MnFe2Ni9 in P-3m1, +3% equibiaxial strain in (0001)
functional: PBE
D(E) averaged from about 0.4 eV below to about 0.4 eV above EF: 0.855 states/eV per atom
degree of spin polarisation around EF: -45.93 %
maximum local spin moment: 3.415 Bohr magnetons
strain energy: 22.58 meV atom⁻¹
mean in-plane stress σ∥ (positive = tensile): 9.969 GPa

FeCoNi2 in Pmm2, (010) biaxial strain, ε∥ = +2.4%, ε⊥ = 0
functional: PBEsol
D(E) averaged from about 0.4 eV below to about 0.4 eV above EF: 0.877 states/eV per atom
degree of spin polarisation around EF: -53.73 %
maximum local spin moment: 2.809 Bohr magnetons
mean in-plane stress σ∥ (positive = tensile): 10.49 GPa